zinc-blende ZnSe (space group F4̄3m, cubic), -0.8% uniaxial strain along [001] by PBEsol => calculated smallest direct gap 1.221 eV; vs measured: unstrained ZnSe (cubic, F-43m): band gap = 2.6 eV